Calculated properties

methylated amorphous SiO2 (a model of SiOCH), with 2.8 Si-CH3 and 1.4 OH per nm², tetrakis(dimethylamido)molybdenum adsorbed, 1.45 nm² cell
functional: rev-vdW-DF2//r²SCAN+rVV10
remark: not checked against measurements; one patch of a glass that a learned potential made; the slab may have a lower form
molecular adsorption energy (negative if bound): -0.85 eV